Mg2Zn2SnGeO8 (C2/m)
functional: HSE12
theoretical electronic band gap: 4.64 eV

MgY3C (Pm-3m)
functional: LDA
B0: 74 GPa

Nb2CuAl (I4/mmm)
functional: PBEsol
B0: 166 GPa

Al5As4Sb (I-4m2)
functional: PBEsol
B0: 68 GPa

Pb2GeSn (P3m1), (0001)-plane biaxial strain: -0.8%
functional: r²SCAN+SOC
DOS within ~0.2 eV of EF: 0.162 states/eV per atom

RhNiMg2 (P4/mmm)
functional: r²SCAN+rVV10
average volume per atom: 14.1 Å3/atom

KGaGeBrCl5 (P1)
functional: HSE12s
theoretical electronic band gap: 3.79 eV

TiAlCu2 (P4/nmm), cell parameters taken from TiNiCu2
functional: LDA
DOS within ~0.2 eV of EF: 0.537 states/eV per atom